DFT results

Q: What does PBEsol ΔSCF on r2SCAN+rVV10 geometries give for a surface Mg atom (bonded to 5 O, and to C of the adsorbate; level with the adsorbate-free surface's top heavy atom) beside intact adsorbed hexafluoroacetylacetone (enol) on clean (100) surface of MgO (coverage 0.71 per nm²) (remark: its lab check passed, but had no case like this; at best metastable, as a reacted form is lower; a bond of the surface opens)?
A: The binding energy offset of the magnesium 2p3/2 photoemission peak from the substrate's own peak is 0.51 eV.